Calculated properties

A sheet of Bi2Sb2S3Te3 (Cm) (2 layers) was studied in PBEsol+D3(BJ), where its electron affinity (EA) equals 4.66 eV.
Within optB88-vdW, the (1 0 0) surface plane of tetragonal Ti3NbN4 (I4/mmm, no. 139) (8.6 Å thick film) is found to have a work function of 3.19 eV.
A freestanding sheet of trigonal ScAgP2S6 (P-31c, no. 163) (2-layer) was studied in PBE+D3(BJ), where its valence band maximum below the vacuum level equals 6.10 eV.
The (1 0 1) surface plane of tetragonal Sm2O2Te (I4/mmm, no. 139) (3.8 Å thick film) was studied in PET-OMat-S (machine-learned potential), where its γ_surf equals 0.70 J/m2.
perovskite potassium trifluoromagnesate was studied in LDA, where its electron band mass equals 0.49 m0.
Within GGA-PBEsol, the (10-10) surface plane of trigonal Be2GaTi3 (P-3m1, no. 164) (3.7 Å thick film) is found to have a calculated band gap of 0.00 eV.
Within rVV10, a P atom occupying an O lattice site (P_{O}) (site 1 of 3) in orthorhombic GeSi3O8 (Cmmm, no. 65) (1 out of 16) is found to have a net magnetic moment of the simulation cell (spin only) of 1 μ_B and a highest spin moment of any atom of 0.418 μ_B.
Within GGA-PBE, the (10-10) surface plane of trigonal Mo3CrN4 (P-3m1, no. 164) (9.8 Å thick film) (remark: doubtful) is found to have a mean nearest-neighbor separation of 2.077 Å, a slab thickness between the outermost nuclei of 8.816 Å and a minimum atomic pair distance r_min of 1.910 Å.
Neutral Cu at an interstitial site (Cu_{i}) in cubic magnesium cobalt sulfide (Fd-3m, no. 227) (28-site supercell) was studied in GGA-PBEsol, where its greatest distance moved by any host atom equals 0.437 Å.
rhombohedral PtTe (R-3m, no. 166) (at a (0001) biaxial strain of -1%) was studied in GGA-PBEsol, where its N(E) within ~0.4 eV of EF equals 0.476 states/eV per atom.
Within GGA-PBEsol, cubic Na2TaNbO6 (Fm-3m, no. 225) is found to have an atomic volume of 12.3 Å³/atom.
hexagonal MgCdSe2 (P63mc, no. 186) was studied in GGA-PBE, where its calculated widest gap in the density of states around EF equals 1.259 eV and its calculated ε(lowest unoccupied) − ε(highest occupied) equals 1.259 eV.
Within optB88-vdW, Si substituting for Al (next to 8 Al and 4 Ga) in GaAl3 (Cmmm) (1 in 24) (remark: doubtful: it includes the strain energy of another functional's geometry) is found to have a substitution energy E_sub of 0.68 eV.
Within GGA-PBEsol, trigonal WMoC (P3m1, no. 156) is found to have an atomic volume of 12.3 Å³/atom.
The (1 0 1) surface plane of tetragonal barium manganese arsenide (I4/mmm, no. 139) (11.2 Å thick film) was studied in AM05 (remark: not the ground state), where its net magnetization equals 0.98 Bohr magnetons per atom.
The (0 0 1) surface plane of face-centered cubic copper (7.3 Å thick film) was studied in PBEsol+D3(BJ), where its N(E) within ~0.2 eV of EF equals 0.273 states/eV per atom.
An As atom occupying a S lattice site (As_{S}) (site 1 of 5) in monoclinic Mg2Zn3S5 (Cm, no. 8) (1 out of 15) was studied in r²SCAN, where its net magnetic moment of the simulation cell (spin only) equals 1 μ_B and its highest spin moment of any atom equals 0.295 μ_B.
The (11-20) surface plane of rhombohedral ZnSiAsSb (R3m, no. 160) (8.2 Å thick film) was studied in PET-MAD-S 1.6 (machine-learned potential), where its γ_surf equals 0.68 J/m2.
Within GGA-PBEsol, monoclinic PtNiGeSi (P21/m, no. 11) is found to have an E_form of -0.56 eV atom⁻¹.
The (1 0 0) surface plane of orthorhombic Ru3Pt (Imm2, no. 44) (6.8 Å thick film) was studied in LDA (remark: doubtful: it includes the strain energy of another functional's geometry), where its γ_surf equals 3.64 J/m2.
Within GGA-PBE, the (1 1 0) surface plane of orthorhombic Cs2Pt3S2Se2 (Fmm2, no. 42) (11.2 Å thick film) (remark: doubtful: it includes the strain energy of another functional's geometry) is found to have a γ_surf of 0.72 J/m2.
α-disodium molybdate was studied in HSE03, where its calculated widest gap in the density of states around EF equals 5.702 eV and its calculated ε(lowest unoccupied) − ε(highest occupied) equals 5.702 eV. Measurements on it find an optical gap of 4.57 eV (absorption edge from [F(R)hv]^2 plot, UV-Vis diffuse reflectance).
The (100) surface of CoAuSi2 (Pmn21) (5.3 Å film) was studied in GGA-PBE, where its work function equals 4.60 eV.
Within r²SCAN+D4, the (110) surface of 3C-SiC (F-43m) (6.2 Å film, hydrogen-capped) (remark: doubtful: it includes the strain energy of another functional's geometry) is found to have a γ (relative to bulk and molecular H2) of 0.107 J/m2.
A freestanding sheet of 2H-niobium(IV) sulfide (4-layer) was studied in PBE+D3(BJ), where its N(E) within ~0.2 eV of EF equals 0.852 states/eV per atom.
Within LDA, cubic SnPb3S4 (Pm-3m, no. 221) is found to have an ω_max(Γ) of the simulation cell of 137.6 cm⁻¹.
The neutral Sn vacancy (V_{Sn}) in Heusler LiAg2Sn (32-site supercell) was studied in GGA-PBE (remark: doubtful), where its N(E) within ~0.4 eV of EF equals 0.280 states/eV per atom.
monoclinic MgZnGe2O6 (Cm, no. 8) was studied in GGA-PBE, where its calculated band gap equals 0.42 eV.
Within PBE0@PBE, MgCdI4 (C2/m) is found to have a calculated smallest direct gap of 4.133 eV.
The neutral Ti vacancy (V_{Ti}) in cubic titanium orthosilicate (F-43m, no. 216) (24-site supercell) was studied in PBEsol+U, where its calculated widest gap in the density of states around EF equals 2.994 eV and its calculated ε(lowest unoccupied) − ε(highest occupied) equals 0.189 eV.
Within r²SCAN, the neutral C vacancy (V_{C}) (site 3 of 6) in trigonal TiSiC2 (P3m1, no. 156) (36-atom supercell, elemental reference states) is found to have a formation energy of 3.56 eV.
A freestanding sheet of tetragonal tungsten(VI) sulfide (P4/ncc, no. 130) (3-layer) was studied in PBE+rVV10L, where its calculated smallest direct gap equals 1.055 eV.